DFT-PBEsol gives AgPd5Cd2 [I4/mmm, #139] an atomic volume of 15.8 Å³ per atom.

DFT-PBEsol predicts that the K2CdSnS4(100) surface [C2, #5] (7.1 Å slab) has an EA of 3.75 eV.

r2SCAN+SOC gives the Cd3Se2Te(010) surface [Imm2, #44] (6.6 Å slab) a valence band maximum below the vacuum level of 5.45 eV.

HISS gives Y5PdAl4 [P4/mmm, #123] a density of states within about 0.4 eV of the Fermi energy of 0.344 states/eV per atom.

HISS predicts that the neutral Rh vacancy (V(Rh)) in Hf2Rh [Fd-3m, #227] (simulation box of 24 atoms) has a density of states within about 0.4 eV of the Fermi energy of 0.432 states/eV per atom.

DFT-PBEsol predicts that the Li2Nb2Se3S(11-20) surface [P3m1, #156] (8.6 Å slab) has a γ_surf of 1.46 J m-2.

mBEEF predicts that Nb4MnFe3 [Im-3m, #229] has a net magnetization of 0.44 μB/atom.

MACE-MPA-0 (machine-learned potential) predicts that O at the B position (O(B)) (6-fold site) in Ru2B3 [P6_3/mmc, #194] (1-in-24 replacement) has a ΔE_sub of 1.01 eV.